HSE06 run on AuInSc (11-20) surface (P-6m2), 7.0 Å slab finished: work function Φ = 4.12 eV
PBEsol run on In4Rh3 (0001) surface (R-3m), 7.2 Å slab finished: work function Φ = 4.22 eV
AM05 run on Ti5MoMn6, (001) film, about 12 Å thick ({110} on the underlying cubic axes) finished: work function Φ = 4.14 eV
vdW-DF-C09 run on AuSe5Y6 (010) surface (C2/m), 18.2 Å slab finished: work function Φ = 2.71 eV
HSE06 run on O6Ti2W, slab model of the (10-10) surface, ~13 Å thick, indexed on the ordered crystal's axes, outermost Ti replaced by V finished: work function Φ = 3.22 eV
HSE06 run on AuIn, slab model of the (001) surface, t ≈ 13 Å, outermost In atoms replaced with Pd finished: work function Φ = 4.55 eV
r2SCAN run on Co3Mn2Ta (010) surface (Cmmm), 6.2 Å slab (remark: doubtful) finished: work function Φ = 4.71 eV
LDA run on MgN2Ti (10-10) surface (R-3m), 6.1 Å slab finished: work function Φ = 4.45 eV
SOGGA run on Pt3Ti2Zn (100) surface (C2/m), 4.1 Å slab finished: work function Φ = 4.18 eV
PBEsol run on CaRhSb2 (P4/nmm), (101) surface, 7.9 Å film finished: work function Φ = 4.26 eV
LDA run on Heusler GaNi2V (110) surface, 4.0 Å slab (remark: doubtful) finished: work function Φ = 4.74 eV
r2SCAN run on Ag2Al (C2/c), (001) surface, 9.2 Å film finished: work function Φ = 4.59 eV